First-principles data

formula & symmetry & case & theory & result \\
\hline
GeInSbSe4 & - & two-dimensional structure & rev-vdW-DF2 & ionization energy 5.66 eV \\
Ge4S2TeSe & Pm & - & r²SCAN+rVV10 & average volume per atom 23.7 Å³/atom \\